DFT results

With PET-OMat-S (machine-learned potential), we obtain for Pb incorporated on the Sr sublattice (Pb_Sr) in tetragonal HfSrO3 (1 in 8) a substitution energy of 4.06 eV. Calculations on P incorporated on the Se sublattice (P_Se) in BiSbSeTe2 in R3m (1 in 7) with MACE-MPA-0+D3(BJ) (machine-learned potential) yield a substitution energy of 1.28 eV. Calculations on S incorporated on the Se sublattice (S_Se) (6-fold site) in a sheet of LiSbSe2 (1 in 16) with DFT (PBEsol) (remark: doubtful) yield a substitution energy of -0.17 eV. With rev-vdW-DF2, we obtain for Bi substituting for Ta in TaSnSe4 in P-3m1 (1 in 4) (remark: doubtful: it includes the strain energy of another functional's geometry) a substitution energy of 1.29 eV. Calculations on Pb incorporated on the Al sublattice (Pb_Al) (next to 2 Al, 4 Cu and 4 Ru) in Al3CuRu in I4mm (1 in 15) with PET-OMat-S (machine-learned potential) yield a substitution energy of 2.69 eV. Calculations on Nb substituting for Mo in MoSiC2 in P-4m2 (1 in 8) with MACE-MPA-0 (machine-learned potential) yield a substitution energy of -0.48 eV. Calculations on N incorporated on the C sublattice (N_C) in TaScC2 in R-3m (1 in 14) with MACE-MPA-0 (machine-learned potential) yield a substitution energy of -1.89 eV. With MACE-MPA-0 (machine-learned potential), we obtain for Te incorporated on the As sublattice (Te_As) in Al2InP2As in P3m1 (1 in 9) a substitution energy of 0.23 eV. Calculations on As substituting for S (site 1 of 2) in 3R-WS2 in R3m (1 in 24) with PBE+D3(BJ) yield a substitution energy of 2.04 eV. With r2SCAN+D3(BJ), we obtain for Ga incorporated on the Sn sublattice (Ga_Sn) in SnZrSe4 in P-3m1 (1 in 4) a substitution energy of 0.72 eV. Calculations on F incorporated on the O sublattice (F_O) (5-fold site) in RuSrO3 in Imma (1 in 18) with SevenNet-l3i5 (machine-learned potential) yield a substitution energy of -1.07 eV. With rev-vdW-DF2, we obtain for Br incorporated on the Te sublattice (Br_Te) in HfSiTe in P4/nmm (1 in 8) (remark: doubtful: it includes the strain energy of another functional's geometry) a substitution energy of -0.56 eV.